Simulation summary

Formula, Symmetry, System, Theory, Surface energy [J m⁻²]
AgAuSe, P21/m, (101)-oriented surface, r2SCAN, 0.28